Calculated properties

Task: estimate the ωB97M-V//ωB97X-D3(BJ) result for the gas-phase dissociation GeCl(NMe2)⁻ → GeCl + NMe2⁻ (remark: not checked against measurements).
Answer: dissociation energy at 0 K 3.35 eV

Q: What does RPBE give for a Si dangling bond (backed by three Si, a centre of the Pb family) near the interface of SiO2 on Si0.75Ge0.25(110) strained to the silicon lattice (0.9 Å into the Si0.75Ge0.25 from interface 1, total charge 0, reaction: Si• + HF → Si-F + H) (remark: one path at one site in one model; the released atom ends up bonded, not free; not checked against measurements)?
A: The energy of the initial state with respect to the neutral dangling bond plus free HF is 0.40 eV, the apparent reaction barrier measured from the isolated neutral dangling bond and gaseous HF is 1.32 eV, the final-state energy on the reaction path, measured from the unreacted neutral dangling bond and isolated HF is 0.21 eV and the reaction energy for infinitely separated reactants and products is 0.55 eV.

Q: What does r2SCAN meta-GGA give for a N dopant on an O site (NO) in baddeleyite-type HfO2 (O sublattice position coordinated by 3 Hf atoms, mean separation 2.08 Å, total spin magnetization 1 μB (charge state +4), 0 μB (charge state +3), metastable state of the +3 defect) (remark: it has rearranged away from the named sites; one charge is never the lowest (negative U); the host also self-traps holes; from an extrapolated curve; such barriers missed their lab check, and real ones can be far lower)?
A: The classical hole-capture energy barrier from the crossing of the configuration-coordinate curves, initial charge +3 is 0.11 eV and the non-radiative hole-capture barrier by Marcus theory, starting from charge state +3 is 0.10 eV.

Task: estimate the detailed balance with unit sticking on optB88-vdW//rev-vdW-DF2 result for C2H6* on Si-terminated t-WSi2(112) (remark: the same calculation in rev-vdW-DF2 missed its lab check on binding energies).
Answer: log10 of the desorption rate constant in s⁻¹ at 200 °C 11.2, log10 of the desorption rate constant in s⁻¹ at 300 °C 11.6 and log10 of the desorption rate constant in s⁻¹ at 400 °C 11.8

Q: What does DFT-LDA give for rutile TiO2 with 1 Sc for Ti and 1 V for Ti in 8 formula units (lowest arrangement found, stress-free, space group P1, the ideal rutile cell's axes a ≤ b) (remark: the same calculation in PBEsol on the r2SCAN+rVV10 structure missed its lab check)?
A: The ε∞,aa is 6.87, the ε∞ along b is 6.84 and the high-frequency dielectric constant along c is 8.14.

Q: What does rev-vdW-DF2 give for the elementary step Ta(CO)* → Ta* + CO* on the Al-terminated Al3Ta(110) slab?
A: The transition-state Ta–C bond length for the bond being broken is 3.27 Å, the imaginary frequency of the transition state (magnitude, rigid slab) is 86 1/cm, the q_Bader(ads) at the TS is -1.13 e and the E_ZPE(TS) − E_ZPE(IS) is -0.04 eV.

Q: What does r2SCAN+rVV10//rev-vdW-DF2 give for CH3CCHCCH2 on (010)-oriented ScSi with a mixed Sc/Si terminating layer (crystal axes chosen so that c < a < b) (remark: the same calculation in rev-vdW-DF2 missed its lab check)?
A: The formation energy relative to CH4(g) and H2(g) is 5.44 eV.

Task: estimate the r2SCAN meta-GGA result for an Ir dopant on a Ga site (IrGa) in ZnGaInO4 (space group P2/m) (ordered cations, spin moment of 1 μB in the +1 charge state and 2 μB in the 0 charge state) (remark: such barriers missed their lab check, and real ones can be far lower).
Answer: classical e⁻ capture barrier (CCD curve crossing, q_initial = +1) 0.10 eV and classical hole-capture energy barrier from the crossing of the configuration-coordinate curves, initial charge 0 0.05 eV

Task: estimate the harmonic transition-state theory on RPBE//rev-vdW-DF2 result for the reaction SiCl2* → SiCl* + Cl* on Ni/Si-terminated NiSi(111) precovered with 3.5 Cl per nm² (cell cross-section 1.16 nm^2) (remark: the saddle has no imaginary mode on a rigid slab; the surface itself rearranges; the layer rearranges into a higher form than its reference, and a lower one may exist; any barrier to entering the layer is left out).
Answer: log10 of the reactive sticking probability at 300 °C, assuming no blocking by the layer -1.8

Q: What does r2SCAN-D4//PBE0-D3(BJ) give for the gas-phase reaction [GaMe2Br]2 → 2 GaMe2Br?
A: The ΔH_diss at 298 K is 102.7 kJ mol⁻¹.

Task: estimate the RPBE on rescaled rev-vdW-DF2 geometries result for Ge in place of one Ti atom 4.0 Å below the Al-terminated Al3Ti(110) surface (Ge relaxes off the site) (remark: the same calculation in rev-vdW-DF2 missed its lab check on pure metals).
Answer: E_sub (Ge replacing Ti, solid Ge and Ti as references) 1.97 eV

Q: What does detailed balance with unit sticking on rev-vdW-DF2 give for Co/Si-terminated CoSi(100) with adsorbed SiHF3 (remark: this method missed its lab check on binding energies)?
A: The log10 of the desorption rate constant in s⁻¹ at 200 °C is 4.1, the log10 of the desorption rate constant in s⁻¹ at 300 °C is 6.2 and the log10 of the desorption rate constant in s⁻¹ at 400 °C is 7.6.

Task: estimate the rev-vdW-DF2//r2SCAN+rVV10 result for the reaction CH3* + H* → CH4(g) (recombinative desorption) at two neighbouring top atoms (Ga-CH3 and Ga-H) on otherwise H-covered In0.25Ga0.75N(0001) (H on three top atoms in four, 1.11 nm² cell) (remark: r2SCAN+rVV10 missed its lab check on barriers; one random arrangement of the alloy).
Answer: activation energy 2.25 eV and Eb,rev referenced to the adsorbed products 0.76 eV

Q: What does transition-state theory on r2SCAN+rVV10 give for the reaction Hf(NMe2)4 → C8H23HfN4* + H* (by C-H scission; Hf(NMe2)4 = tetrakis(dimethylamido)hafnium) at a full inhibitor layer of butanethiol (bound by BuSH → C4H9S* + ½ H2; 6.1 per nm²), less one molecule per cell, on bare copper(111) (lateral cell area 1.48 nm², under 10 Pa of gas) (remark: not checked against measurements; a higher saddle may lie on the way; with estimated vibrations)?
A: The Arrhenius activation energy of the reaction from the adsorbed state at 250 °C is 3.09 eV, the log10 of the first-order pre-exponential factor for reaction of the adsorbed species in s⁻¹ at 250 °C is 9.9, the log10 of the rate constant from the adsorbed state in s⁻¹ at 250 °C is -19.9 and the log10 γ (γ = reaction probability per collision) at 250 °C is -33.3.

Q: What does a mean-field microkinetic model on r2SCAN+rVV10//rev-vdW-DF2 (worse than guessing on published processes) give for the Rh(acac)3/purge/O3/purge/H2/purge recipe for thermal ALD of Rh on Rh(111) (doses: 10 Pa for 2 s then 100 Pa for 10 s then 100 Pa for 10 s, with 5 s purges, acac: acetylacetonate) (remark: this model missed its lab check; the model has no sink for the precursor's carbon, so any that stays limits growth; the slab's lower magnetic state isn't used; self-limited growth)?
A: The net growth per cycle (GPC) of Rh at 200 °C is 0.81 atoms/nm², the net growth per cycle (GPC) of Rh at 300 °C is 0.88 atoms/nm² and the net growth per cycle (GPC) of Rh at 400 °C is 0.81 atoms/nm².

Q: What does r2SCAN+rVV10 give for a free-standing Hf0.5Zr0.5O2 slab (parent phase: monoclinic P21/c, orientation: (100), cation layers: 6) (Hf and Zr planes interleaved one by one, -1.5% applied biaxial strain, both faces bare) (remark: not checked against measurements)?
A: The average metal–oxygen bond distance for surface O bonded to 2 cations is 1.97 Å, the average Bader charge of 2-fold coordinated surface O is -1.22 e, the average metal–oxygen bond distance for surface O bonded to 4 cations is 2.22 Å and the average Bader charge of 4-fold coordinated surface O is -1.38 e.